First-principles data

According to r2SCAN meta-GGA, MgPdPt4As [P4/mmm] has a shear modulus of 72.8 GPa, a Young's modulus of 194 GPa, a Poisson ratio of 0.33, a density of 14.8 g/cm³, a hydrostatic bulk modulus of 191 GPa and a universal anisotropy index of 0.44.
At the r2SCAN meta-GGA level, Hf2RuPdSb2 [I-42d] shows a shear modulus of 65.4 GPa, a Young's modulus of 171 GPa, a Poisson ratio of 0.31, a density of 10.7 g/cm³, a hydrostatic bulk modulus of 146 GPa and a universal anisotropy index of 0.05.
According to r2SCAN meta-GGA, Ta5Nb6Pt [Immm] has a shear modulus of 52.1 GPa, a Young's modulus of 144 GPa, a Poisson ratio of 0.38, a density of 13 g/cm³, a hydrostatic bulk modulus of 198 GPa and a universal anisotropy index of 0.07.
According to r²SCAN+rVV10, LiSc3Cl8 [R-3m] has a shear modulus of 12.7 GPa, a Young's modulus of 32.0 GPa, a Poisson ratio of 0.27, a density of 2.61 g/cm³, a hydrostatic bulk modulus of 20.7 GPa and a universal anisotropy index of 2.3.
At the r2SCAN meta-GGA level, TiAlB4 [Immm] shows a shear modulus of 192 GPa, a Young's modulus of 449 GPa, a Poisson ratio of 0.17, a density of 3.85 g/cm³, a hydrostatic bulk modulus of 218 GPa and a universal anisotropy index of 0.38.
At the r2SCAN meta-GGA level, ordered Sr0.75Ca0.25Au [Im-3m] shows a shear modulus of 19.9 GPa, a Young's modulus of 52.2 GPa, a Poisson ratio of 0.31, a density of 8.52 g/cm³, a hydrostatic bulk modulus of 46.0 GPa and a universal anisotropy index of 0.00.
At the r2SCAN meta-GGA level, Zr8O2N3 [C2/m] shows a shear modulus of 109 GPa, a Young's modulus of 273 GPa, a Poisson ratio of 0.26, a density of 6.92 g/cm³, a hydrostatic bulk modulus of 186 GPa and a universal anisotropy index of 0.09.
At the r2SCAN meta-GGA level, TaFe4Pt [F-43m] shows a shear modulus of 106 GPa, a Young's modulus of 273 GPa, a Poisson ratio of 0.29, a density of 12.7 g/cm³, a hydrostatic bulk modulus of 215 GPa and a universal anisotropy index of 0.29.